Calculated properties

optB88-vdW//rev-vdW-DF2 run on the reaction IrF6* → IrF5* + F* on Ir(211) precovered with 11.0 F per nm², 1.09 nm² cell (remark: the same calculation in rev-vdW-DF2 missed its lab check on clean surfaces' barriers; the barrier may be too high, as the path starts above the reactants' lowest state; the layer rearranges into a higher form than its reference, and a lower one may exist; a lower path, on which other bonds change too, may exist; it binds differently on the clean surface) finished: energy of the transition state less that on the clean surface, both relative to the gas = 3.34 eV